Calculated properties

We ran PET-OMat-S (machine-learned potential) on YScN2 [P4/mmm, no. 123] and found that its lowest ω_opt(Γ) (< 0 if imaginary) is -116.5 cm^-1.
When ZrTi3Si2Ge2 [Pm, no. 6] ((001) plane strained biaxially by -1.5%, remaining dimensions unchanged) is calculated with GGA-PBEsol, the density of states within about 0.2 eV of the Fermi energy is 0.356 states/eV per atom, the strain energy is 9.194 meV/atom and the mean biaxial stress (tension positive) is -5.678 GPa.
When LaLuAl2O6 [I-42m, no. 121] is calculated with GGA-PBE, the theoretical direct gap Eg,dir is 3.908 eV.
When CrPtO2 [C2/m, no. 12] is calculated with CHGNet 0.3.0 (machine-learned potential) (remark: doubtful), the cell volume per atom is 11.7 Å³ per atom.
We ran r²SCAN on WMoO6 [P4/nmm, no. 129] and found that its cell volume per atom is 14.1 Å³ per atom.
When PbMgSe2 [P3m1, no. 156] (in the unit cell of PbCdSe2) is calculated with DFT-LDA, the directionally averaged hole effective mass (harmonic mean) is 0.820 m_e.
We ran GGA-PBEsol on NbMo3N4 [C2/m, no. 12] and found that its length of lattice vector a is 12.37 angstrom, its cell length b is 2.859 angstrom, its lattice parameter c is 4.925 angstrom, its crystallographic density Dx is 9.076 g/cm³, its average nearest-neighbor distance ⟨dNN⟩ is 2.160 angstrom and its β angle of the conventional unit cell is 113.4 °.
When NbMo2WSe8 [Pmm2, no. 25] is calculated with GFN1-xTB (tight binding), the density of states within about 0.4 eV of the Fermi energy is 0.389 states/eV per atom.
We ran DFT-LDA on Co2Ag2AlSb [P3m1, no. 156] and found that its theoretical E_gap is 0.00 eV.
We ran PET-OMat-S (machine-learned potential) on InNbO2Te2 [P21, no. 4] and found that its cell volume per atom is 23.0 Å³ per atom.
When CsSnI2Br [Imma, no. 74] (ordered, space group C2/m) is calculated with r²SCAN (remark: doubtful: it includes the strain energy of another functional's geometry), the ΔE relative to the P4/mmm configuration is 3.547 meV/atom.
When ScAlN2 [P3m1, no. 156] (+3% (0001) biaxial strain) is calculated with GGA-PBE, the lattice strain Δd/d0 of the (0001) planes is -4.735 %.